Computed values

ZrW2AlC2 [P63/mmc] by PET-OMat-S (machine-learned potential) -> bulk modulus K 217 GPa
Ta₂MnPd₉ [I4/mmm], +2.4% uniaxial strain along [100] by r2SCAN (remark: not the ground state) -> density of electronic states g(E) within roughly 0.4 eV on either side of the Fermi level 0.492 states/eV per atom, electron spin polarization in an energy window around EF 7.17 %, largest single-site spin moment (m_max) 4.434 Bohr magnetons, strain energy 6.148 meV per atom, uniaxial stress (+ tensile, − compressive) 5.139 GPa
GaP [Pa3̄] by r2SCANh -> theoretical Eg 1.0 eV [experimental value: GaP (phase not stated): band gap = 2.26 eV (indirect, approximate)]
ScSbGa2O6 [R3] by MACE-MPA-0 (machine-learned potential) -> V/N 12 A^3/atom
YCuNiGe₂ [I4̄m2] by MACE-MPA-0 (machine-learned potential) -> V/N 17 A^3/atom
VPt₃ [P6₃/mmc] by HSE06 -> theoretical Eg 0.0 eV
CuS2O7 [P-1], at 9 GPa by HSE06 -> theoretical Eg 3.9 eV
Ca3Ti2O7 [I4/mmm] by PBEsol -> heat of formation -3.2 eV/atom [experimental value: Ca3Ti2O7 (Cmc21): formation enthalpy = -3999.1 kJ/mol (298 K)]